DFT results

## B-tantalum pentoxide, Ti_i center
DFT (r2SCAN) results
Bader charge on Ti for defect charge state q = +4: 2.33 e
Bader charge on Ti for defect charge state q = +3: 2.09 e

## zircon (ZrSiO4), Ti_Zr center
DFT (r2SCAN) results
Bader charge on Ti for defect charge state q = 0: 2.42 e
Bader charge on Ti for defect charge state q = -1: 2.12 e
Bader charge on Ti for defect charge state q = -2: 1.77 e

## ceria (CeO2), Ti_Ce center
DFT (r2SCAN) results
Bader charge on Ti for defect charge state q = +4: 2.31 e
Bader charge on Ti for defect charge state q = +3: 2.31 e
Bader charge on Ti for defect charge state q = +2: 2.32 e
Bader charge on Ti for defect charge state q = 0: 2.31 e

## ordered Hf0.5Zr0.5O2 (space group P-1, No. 2), Ti_i center, alloy with ordered site occupancies
DFT (r2SCAN) results
Bader charge on Ti for defect charge state q = +4: 2.20 e
Bader charge on Ti for defect charge state q = +3: 1.94 e
Bader charge on Ti for defect charge state q = +2: 1.70 e
Bader charge on Ti for defect charge state q = +1: 1.43 e

## alpha-quartz GeO2 (space group P3121), Ti on Ge's site
DFT (r2SCAN) results
remark: this charge state isn't settled
Bader charge on Ti for defect charge state q = +3: 2.28 e
Bader charge on Ti for defect charge state q = 0: 2.31 e

## alpha-GeSe (space group Pnma), Ti on Ge's site
r2SCAN+rVV10 results
remark: this charge state isn't settled
Bader charge on Ti for defect charge state q = -1: 1.26 e

## fluorinated anatase TiO2(101) surface bearing 10.3 F per nm², top Ti atom (originally bonded to 4 O and 2 F) carrying 1 CH3 (the surface has 1 F fewer), A = 1.16 nm² per surface cell
r2SCAN+rVV10 results
remark: a state may be metastable
Ti Bader charge: 2.25 e
Q_Bader(ligands, total): -0.29 e
outward atomic displacement of Ti: -0.02 Å
length of the shortest bond between Ti and a surface atom: 1.93 Å
number of bonds anchoring the titanium atom to the surface that remain: 5

## an adatom of Ti on free-standing monolayer MoS2 (2H) under 4% biaxial tension
hybrid DFT (HSE06) results
remark: such sites, shapes and spins missed their lab check
Bader partial charge on the Ti atom, cell charge +1: 1.39 e
total spin magnetization for charge state 0: 0.0 μ_B
nearest-neighbour Ti–S distance in charge state 0: 2.13 Å
Bader partial charge on the Ti atom, cell charge 0: 1.48 e

## alpha-gallium oxide (space group R-3c, No. 167), Ti_i center
DFT (r2SCAN) results
Bader charge on Ti for defect charge state q = +3: 1.96 e
Bader charge on Ti for defect charge state q = +2: 1.82 e

## α-silicon nitride, Ti_Si center, 6c site, 4-fold coordinated by nitrogen, average site–N distance 1.74 Å
DFT (r2SCAN) results
Bader charge on Ti for defect charge state q = 0: 2.10 e
Bader charge on Ti for defect charge state q = -1: 1.84 e
Bader charge on Ti for defect charge state q = -2: 1.54 e

## cubic boron arsenide (space group F-43m, No. 216), Ti_i center
DFT (r2SCAN) results
remark: this charge state isn't settled
Bader charge on Ti for defect charge state q = +1: 1.16 e
Bader charge on Ti for defect charge state q = 0: 1.10 e

## rhombohedral antimony telluride (space group R-3m, No. 166), Ti_Sb center
r2SCAN+rVV10 results
Bader charge on Ti for defect charge state q = +1: 1.51 e
Bader charge on Ti for defect charge state q = 0: 1.41 e

## alpha-Al2O3 (space group R-3c), interstitial Ti
DFT (r2SCAN) results
remark: this charge state isn't settled
Bader charge on Ti for defect charge state q = +2: 1.38 e
Bader charge on Ti for defect charge state q = +1: 0.81 e

## 3C-silicon carbide (space group F-43m, No. 216), Ti_i center
DFT (r2SCAN) results
Bader charge on Ti for defect charge state q = +4: 1.58 e
Bader charge on Ti for defect charge state q = +3: 1.50 e

## rhombohedral germanium telluride, Ti_i center
r2SCAN+rVV10 results
Bader charge on Ti for defect charge state q = +4: 1.44 e
Bader charge on Ti for defect charge state q = +3: 1.38 e

## cubic gallium antimonide, Ti_i center
r2SCAN+rVV10 results
Bader charge on Ti for defect charge state q = +2: 1.19 e
Bader charge on Ti for defect charge state q = +1: 1.05 e